Task: estimate the r2SCAN result for M'-TaYO<sub>4</sub>.
Answer: one-dimensional root-mean-square displacement of oxygen at 0 K 5.4 pm, one-dimensional root-mean-square displacement of oxygen at 300 K 7.9 pm, one-dimensional root-mean-square displacement of yttrium at 0 K 3.5 pm, one-dimensional root-mean-square displacement of yttrium at 300 K 6.6 pm, one-dimensional root-mean-square displacement of tantalum at 0 K 2.7 pm and one-dimensional root-mean-square displacement of tantalum at 300 K 6.1 pm